First-principles data

Q: What does DFT (r2SCAN) give for an O atom (bonded to 2 In and 1 Ga; 3.80 Å from the defect) at an O vacancy (charge 0; the missing O was bonded to 2 In and 1 Zn; nearest metals In at 1.7 Å, In at 2.0 Å, Zn at 2.6 Å, Ga at 3.4 Å and Ga at 3.7 Å) in amorphous InGaZnO4 (remark: such values missed their lab check; a learned potential made the glass)?
A: The quadrupole coupling C_Q of ¹⁷O is 3.33 MHz and the field-gradient asymmetry η is 0.66.